Calculated properties

| Compound | Symmetry | Theory | Result |
|---|---|---|---|
| rhombohedral K₄BeSb₂ | R3̄m | hybrid DFT (HSE06) | calculated smallest direct gap 1.62 eV; ρ_calc 2.38 g/cc; formation energy with respect to competing phases -12 meV per atom |
| orthorhombic TlBaBiSnTe₅ | Cmc2₁ | r2SCAN+rVV10 | formation enthalpy -0.7 eV/atom |
| Ga3O2 | P-3m1 | DFT (r2SCAN) | ρ_calc 6.08 g/cc; cohesive energy (E_coh) 4.11 eV/atom; total DOS at the Fermi energy 0.132 per eV per atom |
| marcasite-type FeSe₂ | Pnnm | DFT (r2SCAN) | magnetic moment per atom 0.0 μ_B/atom |